Calculated properties

When Hf on Ga's site in zinc-blende GaAs (F-43m) (charge 0, spin 1/2, about D2 symmetry, nucleus: Ga with 4 As at 2.44 to 2.45 Å, 8.04 Å from the atom with the most spin, mean of 4 alike) is calculated with DD-PBE0 on HSE06 geometries (remark: the isotropic part lacks core polarization), the A$_{iso}$(⁶⁹Ga) is 12.3 MHz and the axial hyperfine coupling constant b of ⁶⁹Ga (with A∥ = a + 2b) is 0.40 MHz. We ran PBEsol on HSE06 geometries on the Ga-Ga pair (Ga$_\text{Ge}$–Ga$_\text{Ge}$) in argutite (GeO$_{2}$) (charge 0, spin 1, about Cs symmetry, nucleus: Ga with 6 O at 1.89 to 2.06 Å, part of the defect, 2.06 Å from the atom with the most spin) (remark: not a gapped ground state in this method; the isotropic part lacks core polarization) and found that its A$_{iso}$(⁶⁹Ga) is -20.3 MHz and its axial hyperfine coupling constant b of ⁶⁹Ga (with A∥ = a + 2b) is 0.19 MHz. We ran HSE06 on the Zn-Cd pair (Zn$_\text{Ga}$–Cd$_\text{Ga}$) in GaN (charge -1, spin 1/2, about C1 symmetry, nucleus: Ga with 4 N at 1.92 to 1.96 Å, 3.54 Å from the atom with the most spin) (remark: the isotropic part lacks core polarization) and found that its A$_{iso}$(⁶⁹Ga) is -20.9 MHz and its axial hyperfine coupling constant b of ⁶⁹Ga (with A∥ = a + 2b) is 0.42 MHz. We ran r2SCAN on HSE06 geometries on the Sn-Be pair (Sn$_\text{Ga}$–Be$_\text{Ga}$) in beta-Ga$_{2}$O$_{3}$ (charge +1, spin 1/2, on the Ga site with 4 O at a mean 1.84 Å and the Ga site with 6 O at a mean 2.00 Å, about Cs symmetry, nucleus: Ga with 4 O at 1.83 to 1.88 Å, 3.36 Å from the atom with the most spin, mean of 2 alike) (remark: the isotropic part lacks core polarization; in a test radical the isotropic part was over 25% off the all-electron value) and found that its A$_{iso}$(⁶⁹Ga) is -7.11 MHz and its axial hyperfine coupling constant b of ⁶⁹Ga (with A∥ = a + 2b) is 0.39 MHz. We ran PBEsol on HSE06 geometries on the H-Te pair (H$_\text{i}$–Te$_\text{P}$) in GaP (charge +1, spin 1/2, about Cs symmetry, nucleus: Ga with 4 P at 2.34 to 2.38 Å and 1 H at 2.56 Å, 3.92 Å from the atom with the most spin, mean of 2 alike) (remark: this charge is never the stable one; the isotropic part lacks core polarization) and found that its A$_{iso}$(⁶⁹Ga) is 227 MHz and its axial hyperfine coupling constant b of ⁶⁹Ga (with A∥ = a + 2b) is 7.35 MHz. We ran r2SCAN on HSE06 geometries on the Ga-C pair (Ga$_\text{Al}$–C$_\text{N}$) in AlN (charge +1, spin 1, about C1 symmetry, nucleus: Ga with 3 N at 1.90 to 1.94 Å and 1 C at 2.00 Å, part of the defect, 2.0 Å from the atom with the most spin) (remark: the isotropic part lacks core polarization; in a test radical the isotropic part was over 25% off the all-electron value) and found that its A$_{iso}$(⁶⁹Ga) is -90.5 MHz and its axial hyperfine coupling constant b of ⁶⁹Ga (with A∥ = a + 2b) is 9.46 MHz. We ran r2SCAN on HSE06 geometries on Ga on Al's site next to interstitial O in alpha-Al2O3 (R-3c) (charge +1, spin 1/2, about C1 symmetry, nucleus: Ga with 5 O at 1.82 to 2.07 Å, part of the defect, 2.5 Å from the atom with the most spin) (remark: the isotropic part lacks core polarization; in a test radical the isotropic part was over 25% off the all-electron value) and found that its A$_{iso}$(⁶⁹Ga) is -10.8 MHz and its axial hyperfine coupling constant b of ⁶⁹Ga (with A∥ = a + 2b) is -0.74 MHz.